Crystal & Case & Method & Remark & Mean ICOHP per F-Ir bond, added F with 2 Ir neighbors [eV] & Mean ICOBI per F–Ir bond, added F with 2 Ir neighbours \\
\hline
Ir(100) + 27.2 F/nm² (adsorbed on the bare surface) & 1.18 nm² cell & r2SCAN+rVV10 & a rebuilt layer, which a real surface needn't reach; from a provisional projection & -2.59 & 0.30 \\